1. Na$_{4}$Al$_{3}$Ge$_{3}$O$_{12}$Cl sodalite: DFT-r2SCAN maximum thickness-shear-mode (TSM) coupling coefficient k² 3.0 %, maximum effective transverse piezoelectric stress constant of a clamped thin film 0.21 C m⁻², maximum harvesting FOM (e$_{31}$,f)²/(ε_0ε_r) 0.99 GPa
2. trigonal LiMgAlF$_{6}$ (P321, trigonal): DFT-r2SCAN average on-site force constant of Li 57 N/m, average on-site force constant of Mg 181 N/m, average on-site force constant of Al 413 N/m, average on-site force constant of F 152 N/m